Simulation summary

When LiVO2 (R-3m) is measured, the Curie-Weiss temperature is -1800 K (fit above 500 K transition, paramagnetic phase). Calculations on layered LiVO2 in R-3m with r²SCAN linear response yield a Weiss constant θ from linear-response J_ij of -177 K.
Calculations on MnCN2 in Fdd2 (transition: Néel) with r²SCAN linear response yield a Weiss constant θ from linear-response J_ij of -593 K.
With r²SCAN linear response, we obtain for NaCrH4 in P2_1, no. 4 (transition: Néel) a Weiss constant θ from linear-response J_ij of -480 K, a width of the magnon spectrum calculated by linear response of 86 meV and a magnon velocity from linear response of 26.9 km/s.
With r²SCAN linear response, we obtain for LiOsWO6 in P321, no. 150 (transition: Néel) a Weiss constant θ from linear-response J_ij of -569 K.
With r²SCAN linear response, we obtain for CsNiF4 in P4/mmm, no. 123 (transition: Néel) a Weiss constant θ from linear-response J_ij of -176 K, a width of the magnon spectrum calculated by linear response of 103 meV and a magnon velocity from linear response of 29.1 km/s.
With r²SCAN linear response, we obtain for NaMoO2 in R-3m, no. 166 a Weiss constant θ from linear-response J_ij of -1357 K.
With r²SCAN linear response, we obtain for Fe(OH)2F in C2, no. 5 (transition: Néel) a Weiss constant θ from linear-response J_ij of -673 K, a width of the magnon spectrum calculated by linear response of 82 meV and a magnon velocity from linear response of 27.4 km/s.
Calculations on MgMn2P2 in P-3m1, no. 164 (transition: Néel) with r²SCAN linear response yield a Weiss constant θ from linear-response J_ij of -2668 K.